crystal & symmetry & system & functional & remark & result \\
\hline
silicon-I & - & N(i)-As(Si) associate, μ_tot(q = +1) = 1 μB, μ_tot(q = 0) = 0 μB & DD-r2SCAN & one charge is never the lowest (negative U); from an extrapolated curve; such values missed their lab check & reorganisation energy λ for q = +1, starting at the q = 0 equilibrium geometry 0.29 eV; Huang–Rhys factor on the q = +1 potential energy surface, starting from the q = 0 structure 16 \\
alpha-Al2O3 & R-3c & C on O's site next to a vacancy of O, net spin 1 μB at charge -1 and 0 μB at charge -2, in a metastable form at charge -1 & DFT-HSE06 & such values missed their lab check & reorganisation energy λ for q = -1, starting at the q = -2 equilibrium geometry 1.30 eV; Huang–Rhys factor on the q = -1 potential energy surface, starting from the q = -2 structure 21; ħΩ (charge -1, -1/-2 configuration coordinate) 54 meV; reorganisation energy λ for q = -2, starting at the q = -1 equilibrium geometry 1.39 eV; Huang–Rhys factor on the q = -2 potential energy surface, starting from the q = -1 structure 21; ħΩ (charge -2, -1/-2 configuration coordinate) 58 meV \\
monoclinic HfO2 & P21/c & Ti on Hf's site next to interstitial Li, net spin 0 μB at charge +1 and 1 μB at charge 0 & DFT-r2SCAN & such values missed their lab check & reorganisation energy λ for q = +1, starting at the q = 0 equilibrium geometry 0.89 eV; Huang–Rhys factor on the q = +1 potential energy surface, starting from the q = 0 structure 17; ħΩ (charge +1, +1/0 configuration coordinate) 44 meV; reorganisation energy λ for q = 0, starting at the q = +1 equilibrium geometry 0.91 eV; Huang–Rhys factor on the q = 0 potential energy surface, starting from the q = +1 structure 18; ħΩ (charge 0, +1/0 configuration coordinate) 43 meV \\
IGZO (InGaZnO4) & P2/m & V(Zn)-Al(Zn) associate, ordered cation arrangement, net magnetization 1 μB (q = +2), 0 μB (q = +1) & DD-r2SCAN & one charge is never the lowest (negative U); such values missed their lab check & reorganisation energy λ for q = +2, starting at the q = +1 equilibrium geometry 1.46 eV; Huang–Rhys factor on the q = +2 potential energy surface, starting from the q = +1 structure 40; ħΩ (charge +2, +2/+1 configuration coordinate) 33 meV; reorganisation energy λ for q = +1, starting at the q = +2 equilibrium geometry 1.64 eV; Huang–Rhys factor on the q = +1 potential energy surface, starting from the q = +2 structure 42; ħΩ (charge +1, +2/+1 configuration coordinate) 36 meV \\
4H-silicon carbide & - & V(Si)-Ti(Si) associate, Si h site and Si k site, spin polarization 2 μB at q=0, 3 μB at q=-1, metastable atomic arrangement at q=0 & DD-r2SCAN & the same atoms are lower as another defect; may be a broken-symmetry spin state; the spin is unsure; the pair isn't bound at some charges; such values missed their lab check & reorganisation energy λ for q = 0, starting at the q = -1 equilibrium geometry 0.26 eV; Huang–Rhys factor on the q = 0 potential energy surface, starting from the q = -1 structure 3.7; ħΩ (charge 0, 0/-1 configuration coordinate) 60 meV; reorganisation energy λ for q = -1, starting at the q = 0 equilibrium geometry 0.25 eV; Huang–Rhys factor on the q = -1 potential energy surface, starting from the q = 0 structure 3.5; ħΩ (charge -1, 0/-1 configuration coordinate) 60 meV \\
disilicon dinitride oxide (Si2N2O) & Cmc2_1 & P(Si), μ_tot(q = -1) = 0 μB, μ_tot(q = -2) = 1 μB & DFT-HSE06 & it has rearranged away from the named sites; one charge is never the lowest (negative U); such values missed their lab check & reorganisation energy λ for q = -1, starting at the q = -2 equilibrium geometry 2.46 eV; Huang–Rhys factor on the q = -1 potential energy surface, starting from the q = -2 structure 41; ħΩ (charge -1, -1/-2 configuration coordinate) 57 meV; ħΩ (charge -2, -1/-2 configuration coordinate) 26 meV; spectral width of the emission at T = 0 K (h⁺ capture, initial q = -2) 0.58 eV \\
α-quartz silica & - & K(i)-C(O) associate, net spin moment: 1 μB for charge +2, 2 μB for charge +1, metastable defect configuration for charge +1 & DD-r2SCAN & it has rearranged away from the named sites; such values missed their lab check & reorganisation energy λ for q = +2, starting at the q = +1 equilibrium geometry 2.39 eV; reorganisation energy λ for q = +1, starting at the q = +2 equilibrium geometry 5.19 eV \\
beta-Si3N4 & P63/m & C on Si's site next to C on Si's site, net spin 0 μB at charge 0 and 1 μB at charge -1, in a metastable form at charge -1 & DFT-r2SCAN & one charge is never the lowest (negative U); the pair isn't bound at some charges; such values missed their lab check & reorganisation energy λ for q = 0, starting at the q = -1 equilibrium geometry 1.11 eV; Huang–Rhys factor on the q = 0 potential energy surface, starting from the q = -1 structure 12; ħΩ (charge 0, 0/-1 configuration coordinate) 86 meV; reorganisation energy λ for q = -1, starting at the q = 0 equilibrium geometry 0.75 eV; Huang–Rhys factor on the q = -1 potential energy surface, starting from the q = 0 structure 9.1; ħΩ (charge -1, 0/-1 configuration coordinate) 73 meV \\
cubic zinc sulfide & - & P(S), μ_tot(q = +1) = 0 μB, μ_tot(q = 0) = 1 μB & HISS & a lower electronic state was found; such values missed their lab check & reorganisation energy λ for q = +1, starting at the q = 0 equilibrium geometry 1.08 eV; reorganisation energy λ for q = 0, starting at the q = +1 equilibrium geometry 2.99 eV \\
HfZrO4 & Pc & Si on Hf's site, net spin 0 μB at charge 0 and 1 μB at charge -1, in a metastable form at charge -1 & DFT-r2SCAN & it has rearranged away from the named sites; such values missed their lab check & reorganisation energy λ for q = 0, starting at the q = -1 equilibrium geometry 1.00 eV; Huang–Rhys factor on the q = 0 potential energy surface, starting from the q = -1 structure 24; ħΩ (charge 0, 0/-1 configuration coordinate) 36 meV; ħΩ (charge -1, 0/-1 configuration coordinate) 32 meV \\
alpha-quartz germanium dioxide & P3_121 & S(O), net spin moment: 0 μB for charge +2, 1 μB for charge +1, metastable defect configuration for charge +1 & DFT-HSE06 & it has rearranged away from the named sites; the same atoms are lower as another defect; such values missed their lab check & reorganisation energy λ for q = +2, starting at the q = +1 equilibrium geometry 1.68 eV; Huang–Rhys factor on the q = +2 potential energy surface, starting from the q = +1 structure 87; ħΩ (charge +2, +2/+1 configuration coordinate) 17 meV; reorganisation energy λ for q = +1, starting at the q = +2 equilibrium geometry 1.62 eV; Huang–Rhys factor on the q = +1 potential energy surface, starting from the q = +2 structure 97; ħΩ (charge +1, +2/+1 configuration coordinate) 14 meV \\
ZB gallium arsenide & - & V(Ga)-C(As) associate, net spin moment: 0 μB for charge 0, 1 μB for charge -1, metastable defect configuration for charge -1 & HISS & the same atoms are lower as another defect; the pair isn't bound at some charges; such values missed their lab check & reorganisation energy λ for q = 0, starting at the q = -1 equilibrium geometry 0.44 eV; Huang–Rhys factor on the q = 0 potential energy surface, starting from the q = -1 structure 33; ħΩ (charge 0, 0/-1 configuration coordinate) 13 meV; reorganisation energy λ for q = -1, starting at the q = 0 equilibrium geometry 0.49 eV; Huang–Rhys factor on the q = -1 potential energy surface, starting from the q = 0 structure 36; ħΩ (charge -1, 0/-1 configuration coordinate) 14 meV \\